Simulation summary

- AlB$_3$N$_3$P (space group Cm, No. 8), under uniaxial strain of -0.5% in the [001] direction: LDA longest distance from N to its first shell of neighbours 1.617 Å, mean transverse strain 0.076 %